DFT results

compound  space group  system  functional  remark  energy of formation [eV]
NiPdSi  P31m  neutral nickel on the palladium site (NiPd), 27-atom cell, from the pure elements  PW91  doubtful: it includes the strain energy of another functional's geometry  0.01
ordered WSe1.5Te0.5  P3m1  neutral interstitial hydrogen atom (H(i)), 24-atom cell, from the pure elements  SevenNet-0 (machine-learned potential)  doubtful: it includes the strain energy of another functional's geometry  1.03
fluorite-type Sn2Pt  -  neutral missing tin atom (VSn), 24-atom cell, Sn-rich  PET-OMat-S (machine-learned potential)  -  0.73
CdZnSSe  Pmc21  neutral S-on-Se antisite, 32-atom cell, from the pure elements  LDA  doubtful: it includes the strain energy of another functional's geometry  -0.34
Al4Bi2O9  Pbam  neutral missing oxygen atom (VO) (site 3 of 4), 30-atom cell, from the pure elements  MACE-MPA-0 (machine-learned potential)  -  5.35
In4GaAlN6  P3m1  neutral Ga interstitial, 36-atom cell, from the pure elements  r2SCAN  doubtful: it includes the strain energy of another functional's geometry  3.82
α-calcium difluoride  -  neutral missing fluorine atom (VF), 24-atom cell, Ca-rich  SevenNet-0+D3(BJ) (machine-learned potential)  -  1.04
FeBiSc2O6  R3  neutral missing iron atom (VFe), 40-atom cell, from the pure elements  SCAN  doubtful: it includes the strain energy of another functional's geometry  5.78